When CuPtLa (P-6m2) is calculated with r2SCAN, the field gradient Vzz (Pt) is 22.7 ×10²¹ V/m² and the field gradient's asymmetry (Pt) is 0.00.
When Sc3Hf3FeBi2 (P-62m) is calculated with r2SCAN + SOC, the magnetic anisotropy constant is -0.68 MJ/m³ and the magnetic anisotropy energy is -0.87 meV per magnetic atom.
We ran r2SCAN+rVV10 on Dy(10-10) on GaAs(100) (remark: this method failed a lab check: work of separation) and found that its work of separation is 2.62 J/m².
When AgIO3 (Pca21) (geometry: r2SCAN-rVV10) is calculated with G0W0@r2SCAN, plus r2SCAN's shift by spin-orbit coupling, the computed least direct gap is 4.40 eV. In the lab, it shows a band gap of 3.4 eV (approximate value).